- In2BP3O12 (P63/m): DFT-r2SCAN average frequency weighted by the In partial VDOS 170 cm⁻¹, average frequency weighted by the B partial VDOS 927 cm⁻¹, average frequency weighted by the P partial VDOS 650 cm⁻¹, average frequency weighted by the O partial VDOS 530 cm⁻¹
- SrCu<sub>3</sub>Mn<sub>4</sub>O<sub>12</sub> (Im-3): r2SCAN+U average phonon frequency 376 cm⁻¹, Debye temperature from the mean lattice vibrational frequency 722 K, maximum phonon gap width Δω<sub>max</sub> 24 cm⁻¹, vibrational zero-point energy 70.0 meV per atom, specific heat at constant volume at 298 K 0.543 J/g·K
- In<sub>2</sub>SiS<sub>3</sub> (P-1): r2SCAN+rVV10 average frequency weighted by the In partial VDOS 55 cm⁻¹, average frequency weighted by the Si partial VDOS 384 cm⁻¹, average frequency weighted by the S partial VDOS 225 cm⁻¹
- Ba3NiSn2O9 (P-3m1): r2SCAN+U average frequency weighted by the Ba partial VDOS 112 cm⁻¹, average frequency weighted by the Ni partial VDOS 249 cm⁻¹, average frequency weighted by the Sn partial VDOS 199 cm⁻¹, average frequency weighted by the O partial VDOS 336 cm⁻¹
- MgMnSi<sub>2</sub>O<sub>6</sub> (C2/c): r2SCAN+U average frequency weighted by the Mg partial VDOS 310 cm⁻¹, average frequency weighted by the Mn partial VDOS 200 cm⁻¹, average frequency weighted by the Si partial VDOS 589 cm⁻¹, average frequency weighted by the O partial VDOS 505 cm⁻¹
- MgH<sub>2</sub>P<sub>2</sub>O<sub>6</sub>·4H<sub>2</sub>O (P-1): r2SCAN+rVV10 average frequency weighted by the Mg partial VDOS 326 cm⁻¹, average frequency weighted by the H partial VDOS 1670 cm⁻¹, average frequency weighted by the P partial VDOS 594 cm⁻¹, average frequency weighted by the O partial VDOS 450 cm⁻¹
- HgCd2S3 (Cc): r2SCAN+rVV10 average frequency weighted by the Hg partial VDOS 56 cm⁻¹, average frequency weighted by the Cd partial VDOS 99 cm⁻¹, average frequency weighted by the S partial VDOS 248 cm⁻¹
- Ca<sub>2</sub>Mg(BO<sub>3</sub>)<sub>2</sub> (C2/m): DFT-r2SCAN average frequency weighted by the Ca partial VDOS 200 cm⁻¹, average frequency weighted by the Mg partial VDOS 343 cm⁻¹, average frequency weighted by the B partial VDOS 913 cm⁻¹, average frequency weighted by the O partial VDOS 482 cm⁻¹
- La<sub>3</sub>AlO (Pm-3m): r2SCAN+rVV10 average frequency weighted by the La partial VDOS 97 cm⁻¹, average frequency weighted by the Al partial VDOS 173 cm⁻¹, average frequency weighted by the O partial VDOS 345 cm⁻¹
- Ga<sub>2</sub>TeS<sub>2</sub> (I4<sub>1</sub>md): r2SCAN+rVV10 average frequency weighted by the Ga partial VDOS 176 cm⁻¹, average frequency weighted by the Te partial VDOS 96 cm⁻¹, average frequency weighted by the S partial VDOS 272 cm⁻¹
- TmBi<sub>2</sub>O<sub>4</sub>Cl (P4/mmm): DFT-r2SCAN average frequency weighted by the Tm partial VDOS 125 cm⁻¹, average frequency weighted by the Bi partial VDOS 118 cm⁻¹, average frequency weighted by the O partial VDOS 404 cm⁻¹, average frequency weighted by the Cl partial VDOS 120 cm⁻¹
- AgZn<sub>2</sub>MnSe<sub>4</sub> (I-42m): DFT-r2SCAN average frequency weighted by the Ag partial VDOS 83 cm⁻¹, average frequency weighted by the Zn partial VDOS 138 cm⁻¹, average frequency weighted by the Mn partial VDOS 174 cm⁻¹, average frequency weighted by the Se partial VDOS 145 cm⁻¹
- CuIn<sub>4</sub>AlSe<sub>8</sub> (P-42m): r2SCAN+rVV10 average frequency weighted by the Cu partial VDOS 113 cm⁻¹, average frequency weighted by the In partial VDOS 123 cm⁻¹, average frequency weighted by the Al partial VDOS 307 cm⁻¹, average frequency weighted by the Se partial VDOS 146 cm⁻¹
- Heusler Ru<sub>2</sub>HfSn: DFT-r2SCAN average frequency weighted by the Ru partial VDOS 184 cm⁻¹, average frequency weighted by the Hf partial VDOS 139 cm⁻¹, average frequency weighted by the Sn partial VDOS 164 cm⁻¹
- RbCaBr3 (Pnma): r2SCAN+rVV10 average frequency weighted by the Rb partial VDOS 65 cm⁻¹, average frequency weighted by the Ca partial VDOS 182 cm⁻¹, average frequency weighted by the Br partial VDOS 85 cm⁻¹
- L10 MnPd (P4/mmm): DFT-r2SCAN average frequency weighted by the Mn partial VDOS 185 cm⁻¹, average frequency weighted by the Pd partial VDOS 140 cm⁻¹